First-principles data

NpBa4S6 in R-3c by r2SCAN+rVV10 -> bulk-to-shear modulus ratio 1.86, longitudinal wave speed c_L 4.00 km s⁻¹, transverse elastic wave velocity v_t 2.24 km s⁻¹, average elastic wave velocity v_m 2.49 km s⁻¹, Debye temperature 240 K, minimum lattice thermal conductivity κ_min 0.49 W/(m K)
Ga12MnY3 in P4/mmm by DFT-r2SCAN (remark: metallic, and in good metals electrons carry most of the heat) -> bulk-to-shear modulus ratio 2.02, longitudinal wave speed c_L 4.24 km s⁻¹, transverse elastic wave velocity v_t 2.31 km s⁻¹, average elastic wave velocity v_m 2.58 km s⁻¹, Debye temperature 292 K, minimum lattice thermal conductivity κ_min 0.71 W/(m K)